DFT results

According to r2SCAN meta-GGA, BaPb<sub>3</sub> in R-3m, No. 166 has a density of states within about 0.4 eV of the Fermi level of 0.479 states/eV per atom.
At the DFT-LDA level, Rh<sub>2</sub>Cu in I4/mcm, No. 140 (remark: doubtful: it includes the strain energy of another functional's geometry) shows a formation energy of 0.38 eV per atom.
According to PET-OMAD-S (machine-learned potential), germania in C2/c, No. 15 (+1% (001) biaxial strain) has an energy relative to the unstrained cell of 0.664 meV/atom and a mean in-plane stress, positive in tension of 0.669 GPa.
According to r2SCAN meta-GGA, Fe<sub>2</sub>Ni in I4/mmm, No. 139 has a density of states within about 0.2 eV of the Fermi level of 0.639 states/eV per atom, a mean Fermi velocity of 4.522 10⁵ m/s, a spin polarisation near the Fermi level of -59.56 % and a largest spin moment on one atom of 2.773 μB.